Calculated properties

Cl/Si(100)-(2×1) (two Cl per dimer, one on each atom), one impact of a neutral 25 eV Ne atom, incident along the normal, on a line that passes 1.91 Å from Si 1.2 Å below the top and 0.14 Å from Si 2.5 Å below the top, slab at 0 K, depths below the host's highest atom, negative above it / r2SCAN molecular dynamics (remark: the slab is thin for this impact; one trajectory, not a mean) / projectile depth at 351.2 fs -4.02 Å
4H-SiC(0001) (H-covered, one H atop each uppermost Si), one impact of a neutral 25 eV Ar atom, incident along the normal, aimed at a point 0.1 Å from the highest Si atom, on a line that passes 0.10 Å from H 1.5 Å above the top and 0.10 Å from Si at the top, slab at 0 K, depths below the host's highest atom, negative above it / r2SCAN molecular dynamics (remark: one trajectory, not a mean) / projectile depth at 35.6 fs -1.31 Å / projectile depth at 49.9 fs -0.70 Å / projectile depth at 103.9 fs -1.69 Å / projectile depth at 133.9 fs -2.93 Å / projectile depth at 148.4 fs -3.54 Å / projectile depth at 177 fs -4.76 Å
reconstructed bare β-Si3N4(0001), one impact of a neutral 5 eV O atom, incident along the normal, on a line that passes 1.78 Å from N 0.8 Å below the top and 0.46 Å from Si 1.9 Å below the top, slab at 0 K, depths below the host's highest atom, negative above it / r2SCAN molecular dynamics (remark: one trajectory, not a mean) / projectile depth at 1.1 fs -1.66 Å / projectile depth at 9.1 fs -1.03 Å / projectile depth at 16.8 fs -0.40 Å / projectile depth at 24.8 fs 0.23 Å / projectile depth at 31.3 fs 0.60 Å / projectile depth at 40.2 fs 0.36 Å
clean (0001) surface of ruthenium, one impact of a neutral 25 eV Kr atom, incident along the normal, on a line that passes 0.77 Å from Ru at the top and 1.30 Å from Ru 2.0 Å below the top, slab at 0 K, depths below the host's highest atom, negative above it / r2SCAN molecular dynamics (remark: one trajectory, not a mean) / projectile depth at 53.8 fs -1.12 Å / projectile depth at 78 fs -1.38 Å / projectile depth at 97.4 fs -1.89 Å / projectile depth at 117.1 fs -2.48 Å / projectile depth at 155.4 fs -3.67 Å / projectile depth at 174.5 fs -4.26 Å
fluorinated monoclinic HfO2(-111), with 18.3 F per nm², after adding 6.1 HF per nm², one impact of a neutral 25 eV Ar atom, incident along the normal, on a line that passes 1.12 Å from H 2.2 Å below the top and 0.58 Å from O 2.9 Å below the top, slab at 0 K, depths below the host's highest atom, negative above it / r2SCAN molecular dynamics (remark: one trajectory, not a mean) / projectile depth at 36.7 fs 0.40 Å / projectile depth at 42.7 fs 1.02 Å / projectile depth at 48.3 fs 1.52 Å / projectile depth at 81.4 fs 2.49 Å / projectile depth at 158.7 fs 2.20 Å / projectile depth at 224.4 fs 0.80 Å
uncovered MgO(100) substrate, one impact of a neutral 25 eV Ar atom, incident along the normal, on a line that passes 1.09 Å from O at the top and 1.11 Å from Mg at the top, slab at 0 K, depths below the host's highest atom, negative above it / r2SCAN molecular dynamics (remark: one trajectory, not a mean) / projectile depth at 1.2 fs -3.87 Å / projectile depth at 7.1 fs -3.22 Å / projectile depth at 13 fs -2.57 Å / projectile depth at 19 fs -1.92 Å / projectile depth at 25.5 fs -1.28 Å / projectile depth at 28.7 fs -1.04 Å
slab of Si0.5Ge0.5(100)-(2×1) with one Cl at each end of every surface dimer, one impact of a neutral 50 eV Ar atom, incident along the normal, aimed at a point 0.1 Å from the highest Si atom, on a line that passes 0.64 Å from Cl 1.9 Å above the top and 0.10 Å from Si at the top, slab at 0 K, depths below the host's highest atom, negative above it / r2SCAN molecular dynamics (remark: the slab is thin for this impact; one trajectory, not a mean) / projectile depth at 34.1 fs -2.09 Å / projectile depth at 58.4 fs -1.33 Å / projectile depth at 92.4 fs -1.30 Å / projectile depth at 174.7 fs -2.69 Å / projectile depth at 221.2 fs -3.72 Å
monolayer of WSe2, one impact of a neutral 25 eV Ar atom, incident along the normal, aimed at a point 0.1 Å from the middle of the widest gap between the top atoms, on a line that passes 1.81 Å from Se at the top and 1.94 Å from Se at the top, slab at 0 K, depths below the host's highest atom, negative above it / r2SCAN molecular dynamics (remark: one trajectory, not a mean) / projectile depth at 1.2 fs -3.42 Å / projectile depth at 7.1 fs -2.77 Å / projectile depth at 13.1 fs -2.12 Å / projectile depth at 19.2 fs -1.48 Å / projectile depth at 26.1 fs -0.84 Å / projectile depth at 27.7 fs -0.71 Å
clean (110) surface of molybdenum, one impact of a neutral 25 eV He atom, incident along the normal, aimed at a point 0.1 Å from the highest Mo atom, on a line that passes 0.10 Å from Mo at the top and 1.47 Å from Mo 2.1 Å below the top, slab at 0 K, depths below the host's highest atom, negative above it / r2SCAN molecular dynamics (remark: one trajectory, not a mean) / projectile depth at 0.4 fs -3.42 Å / projectile depth at 2.2 fs -2.77 Å / projectile depth at 4.1 fs -2.12 Å / projectile depth at 6 fs -1.47 Å / projectile depth at 8.5 fs -0.94 Å / projectile depth at 9.6 fs -1.10 Å
free h-BN monolayer in vacuum, one impact of a neutral 25 eV F atom, incident along the normal, aimed at a point 0.1 Å from the highest B atom, on a line that passes 0.10 Å from B at the top and 1.38 Å from N at the top, slab at 0 K, depths below the host's highest atom, negative above it / r2SCAN molecular dynamics (remark: one trajectory, not a mean) / projectile depth at 49.4 fs -1.39 Å / projectile depth at 73 fs -1.78 Å / projectile depth at 96.9 fs -2.09 Å
non-crystalline SiO2 with F, in reconstructed form, one impact of a neutral 25 eV Kr atom, incident along the normal, aimed at a point 0.1 Å from the highest Si atom, on a line that passes 0.89 Å from F 0.8 Å above the top and 0.10 Å from Si 0.4 Å below the top, slab at 0 K, depths below the host's highest atom, negative above it / r2SCAN molecular dynamics (remark: one trajectory, not a mean; a learned potential made the glass) / projectile depth at 57.6 fs -0.88 Å / projectile depth at 97.9 fs -0.75 Å / projectile depth at 139.5 fs -0.92 Å / projectile depth at 179.7 fs -1.23 Å / projectile depth at 263.7 fs -1.98 Å / projectile depth at 305.7 fs -2.37 Å